[revTPSS] barium strontium titanium oxide BaSrTi2O6 (Pm, #6): mean electron mass = 0.74 electron masses
[LDA] strontium zirconium hafnium oxide Sr2ZrHfO6 (P4mm, #99) (remark: doubtful: it includes the strain energy of another functional's geometry): energy of formation = -3.81 eV per atom